FrNaCdS2 (space group I-4m2) | r2SCAN+rVV10 | me* (DOS) 0.24 m_0 | effective density of states for electrons at T = 300 K 2.9e+18 cm⁻³ | energy offset of the second conduction band from the first 1.92 eV | valence-band hole effective mass 1.4 m_0 | hole DOS effective mass 1.6 m_0 | valence band effective density of states Nv at 300 K 5.2e+19 cm⁻³
cubic Sr2NiCmO6 (space group Fm-3m) | r2SCAN+U | me* (DOS) 1.3 m_0 | effective density of states for electrons at T = 300 K 3.9e+19 cm⁻³ | ΔE to next CB (same spin) 1.98 eV | E_CBM(opposite spin) − E_CBM 2.41 eV | valence-band hole effective mass 0.29 m_0 | hole DOS effective mass 0.91 m_0
triclinic C24H22FeN4O2 (space group P-1) | r2SCAN+rVV10 | me* (DOS) 5.3 m_0 | effective density of states for electrons at T = 300 K 3.1e+20 cm⁻³ | energy offset of the second conduction band from the first 0.10 eV | hole DOS effective mass 20 m_0 | valence band effective density of states Nv at 300 K 2.3e+21 cm⁻³ | VB1–VB2 splitting 0.06 eV
monoclinic C8H13NO3S (space group P21) | r2SCAN+rVV10 | me* (DOS) 1.3 m_0 | effective density of states for electrons at T = 300 K 3.8e+19 cm⁻³ | energy offset of the second conduction band from the first 0.36 eV | valence-band hole effective mass 21 m_0 | hole DOS effective mass 14 m_0 | valence band effective density of states Nv at 300 K 1.4e+21 cm⁻³
Ag2CoV2S6 (space group C2/m) | r2SCAN | me* (DOS) 5.1 m_0 | effective density of states for electrons at T = 300 K 2.9e+20 cm⁻³ | ΔE to next CB (same spin) 0.01 eV | E_CBM(opposite spin) − E_CBM 0.52 eV | valence-band hole effective mass 5.6 m_0 | hole DOS effective mass 5.7 m_0
half-Heusler LuPtSb (space group F-43m) | r2SCAN | me* (DOS) 0.027 m_0 | effective density of states for electrons at T = 300 K 1.1e+17 cm⁻³ | energy offset of the second conduction band from the first 1.45 eV | valence-band hole effective mass 0.21 m_0 | hole DOS effective mass 0.73 m_0 | valence band effective density of states Nv at 300 K 1.6e+19 cm⁻³
cubic Ra2PmRuO6 (space group Fm-3m) | r2SCAN | me* (DOS) 1.2 m_0 | effective density of states for electrons at T = 300 K 3.4e+19 cm⁻³ | ΔE to next CB (same spin) 0.49 eV | valence-band hole effective mass 3.3 m_0 | hole DOS effective mass 4.0 m_0 | valence band effective density of states Nv at 300 K 2e+20 cm⁻³
tetragonal K2FeP2O7 (space group P-421m) | r2SCAN+U | me* (DOS) 20 m_0 | effective density of states for electrons at T = 300 K 2.3e+21 cm⁻³ | ΔE to next CB (same spin) 0.22 eV | hole DOS effective mass 29 m_0 | valence band effective density of states Nv at 300 K 3.9e+21 cm⁻³ | separation of the two highest valence bands in the VBM spin channel 1.30 eV
cubic Ga8BiAs7 (space group F-43m) | r2SCAN | me* (DOS) 0.028 m_0 | effective density of states for electrons at T = 300 K 1.2e+17 cm⁻³ | energy offset of the second conduction band from the first 0.53 eV | valence-band hole effective mass 0.34 m_0 | hole DOS effective mass 1.0 m_0 | valence band effective density of states Nv at 300 K 2.7e+19 cm⁻³
rhombohedral TlAg2InCl6 (space group R3) | r2SCAN+rVV10 | me* (DOS) 1.2 m_0 | effective density of states for electrons at T = 300 K 3.5e+19 cm⁻³ | energy offset of the second conduction band from the first 1.20 eV | valence-band hole effective mass 1.9 m_0 | hole DOS effective mass 5.7 m_0 | valence band effective density of states Nv at 300 K 3.4e+20 cm⁻³
B20 ruthenium monosilicide | r2SCAN | me* (DOS) 19 m_0 | effective density of states for electrons at T = 300 K 2e+21 cm⁻³ | energy offset of the second conduction band from the first 0.00 eV | valence-band hole effective mass 2.0 m_0 | hole DOS effective mass 6.2 m_0 | valence band effective density of states Nv at 300 K 3.8e+20 cm⁻³
tetragonal ordered Na0.5Li0.5CuCl2 (space group I-42m) | r2SCAN | me* (DOS) 0.40 m_0 | effective density of states for electrons at T = 300 K 6.4e+18 cm⁻³ | energy offset of the second conduction band from the first 1.85 eV | valence-band hole effective mass 4.8 m_0 | hole DOS effective mass 11 m_0 | valence band effective density of states Nv at 300 K 9.5e+20 cm⁻³